Computed values

Within PBE, orthorhombic Al₃AsSb₂ in #44 (in the Ga₃AsSb₂ lattice) (remark: without LO-TO splitting) is found to have a highest-frequency Γ mode without LO–TO splitting of 333 cm^-1. Within PBEsol, ZrVTe8 in P422 (+1% uniaxial strain along [110], other dimensions held) is found to have an average distance from each atom to its closest neighbor of 2.830 Å, a shortest Te–neighbor distance in the first coordination shell of 2.818 Å and a d_max from Te to its first coordination shell of 2.939 Å. Within r2SCAN, tetragonal HfZrO₄ in #88 (uniaxial strain ∥ [001]: +1%) is found to have a hole effective mass m_h* harmonically averaged over directions of 1.298 m_e, an energy relative to the unstrained structure of 0.865 meV per atom and an axial stress under uniaxial loading (tensile positive) of 2.923 GPa. SiGe5N8 in I-4 (-0.75% biaxial strain in the (001) plane) was studied in PBEsol, where its out-of-plane strain normal to (001) equals 0.890 %.